DFT results

Ti2TaC3 (P4/nmm) by DFT (PBEsol) -> V/N 10.3 Å³/atom
Sn3GeO8 (Cmmm) by BLYP -> V/N 12.3 Å³/atom